DFT results

[r2SCAN meta-GGA] ordered In₀.₇₅Al₀.₂₅P₀.₅As₀.₅ [No. 156]: frequency of the lowest Γ-point optical mode (negative values denote imaginary frequencies) = 39.20 cm-1